Computed values

* CaIn (Pm$\bar{3}$m), in the CaLi lattice: rSCAN electronic DOS in a window of about ±0.2 eV centered on the Fermi energy 0.500 states/eV per atom, average Fermi velocity 9.470 10⁵ m/s